We ran PBE+D3(BJ) on VSSe (P-3m1) (lattice fixed to that of TiSSe) and found that its net moment is 0.28 μB/atom.
We ran DFT-PBEsol on copper chromium sulfide (CuCrS2) (R-3m) (uniaxial ε_[0001] = -3%, ε⊥ = 0) and found that its net moment is 0.00 μB/atom.
We ran PBE+U on CsK2Mn2F9 (P-62c) and found that its net moment is 0.57 μB/atom.
When intermetallic CoNiCu (Imm2) (biaxial ε∥ = +3%, (100) plane) is calculated with DFT-PBE, the net moment is 0.77 μB/atom.
When manganese selenide (MnSe) (P6_3/mmc) is calculated with DFT-r2SCAN (remark: not the ground state), the net moment is 2.22 μB/atom.
When hafnium chromium nitride (Hf2CrN3) (P-3m1) is calculated with revPBE (remark: not the ground state), the net moment is 0.33 μB/atom.
When intermetallic Fe2Co3Pt (Cmmm) (biaxial ε∥ = -2%, (001) plane) is calculated with DFT-PBE, the net moment is 1.85 μB/atom.
When magnesium ruthenium oxide (MgRuO3) (Pnma) is calculated with r2SCAN+rVV10, the net moment is 0.40 μB/atom.
When HfVS4 (P-3m1) is calculated with rev-vdW-DF2, the net moment is 0.17 μB/atom.
When intermetallic PdNi (P-6m2) (biaxial ε∥ = +2.25%, (10-10) plane) is calculated with DFT (LDA), the net moment is 0.50 μB/atom.
When intermetallic FeMo2 (P-3m1) (P-3m1 atomic arrangement with 50% mixed pairs) is calculated with MS2, the net moment is 0.85 μB/atom.
When intermetallic Fe2Co2Ni (R3m) is calculated with BLYP, the net moment is 1.77 μB/atom.